Calculated properties

Crystal & Space group & Theory & Result \\
\hline
PtPd$_{2}$CdO$_{6}$ & Cmmm & DFT-r2SCAN & ⟨q$_{Bader}$⟩(Cd) 1.35 e; ⟨q$_{Bader}$⟩(Pd) 1.46 e; ⟨q$_{Bader}$⟩(Pt) 1.11 e; ⟨q$_{Bader}$⟩(O) -0.90 e \\
Ni$_{2}$Te$_{3}$Se & C2/m & r2SCAN+rVV10 & ⟨q$_{Bader}$⟩(Ni) 0.17 e; ⟨q$_{Bader}$⟩(Te) 0.02 e; ⟨q$_{Bader}$⟩(Se) -0.40 e \\
Sn$_{8}$CuLa$_{4}$ & Pmm2 & DFT-r2SCAN & ⟨q$_{Bader}$⟩(La) 1.42 e; ⟨q$_{Bader}$⟩(Cu) -0.44 e; ⟨q$_{Bader}$⟩(Sn) -0.65 e \\
La2PtGa7 & P-4m2 & DFT-r2SCAN & ⟨q$_{Bader}$⟩(La) 1.51 e; ⟨q$_{Bader}$⟩(Pt) -1.36 e; ⟨q$_{Bader}$⟩(Ga) -0.24 e \\
Zn$_{12}$Au$_{7}$Sc$_{2}$ & P$\bar{3}$ & DFT-r2SCAN & ⟨q$_{Bader}$⟩(Sc) 1.65 e; ⟨q$_{Bader}$⟩(Au) -1.10 e; ⟨q$_{Bader}$⟩(Zn) 0.37 e \\
ZnCo3F8 & C222 & r2SCAN+U & ⟨q$_{Bader}$⟩(Zn) 1.50 e; ⟨q$_{Bader}$⟩(Co) 1.55 e; ⟨q$_{Bader}$⟩(F) -0.77 e \\
C24H28LiN8PrS4 & I-4 & r2SCAN+rVV10 & ⟨q$_{Bader}$⟩(Li) 0.92 e; ⟨q$_{Bader}$⟩(Pr) 2.08 e; ⟨q$_{Bader}$⟩(C) 0.31 e; ⟨q$_{Bader}$⟩(N) -1.33 e; ⟨q$_{Bader}$⟩(H) 0.05 e; ⟨q$_{Bader}$⟩(S) -0.28 e \\
C$_{12}$H$_{16}$N$_{2}$O$_{4}$S & C2 & r2SCAN+rVV10 & ⟨q$_{Bader}$⟩(C) 0.02 e; ⟨q$_{Bader}$⟩(H) 0.24 e; ⟨q$_{Bader}$⟩(O) -1.43 e; ⟨q$_{Bader}$⟩(N) -1.22 e; ⟨q$_{Bader}$⟩(S) 4.06 e \\
Pd$_{5}$YAs$_{2}$ & Immm & DFT-r2SCAN & ⟨q$_{Bader}$⟩(Y) 1.85 e; ⟨q$_{Bader}$⟩(Pd) -0.28 e; ⟨q$_{Bader}$⟩(As) -0.23 e \\
Au$_{5}$AgSc$_{4}$ & P4/mmm & DFT-r2SCAN & ⟨q$_{Bader}$⟩(Sc) 1.67 e; ⟨q$_{Bader}$⟩(Ag) 0.05 e; ⟨q$_{Bader}$⟩(Au) -1.35 e \\
NiCoTi$_{4}$As$_{2}$ & Pm & DFT-r2SCAN & ⟨q$_{Bader}$⟩(Ti) 1.37 e; ⟨q$_{Bader}$⟩(Co) -1.31 e; ⟨q$_{Bader}$⟩(Ni) -1.28 e; ⟨q$_{Bader}$⟩(As) -1.45 e \\
Au$_{2}$SrTe$_{2}$ & I4$_{1}$/amd & r2SCAN+rVV10 & ⟨q$_{Bader}$⟩(Sr) 1.51 e; ⟨q$_{Bader}$⟩(Au) -0.24 e; ⟨q$_{Bader}$⟩(Te) -0.52 e \\